Computed values

compound & space group & method & average volume per atom [Å³/atom] \\
\hline
zinc titanium oxide Zn₂Ti₃O₈ & C2/m, #12 & r²SCANh & 11 \\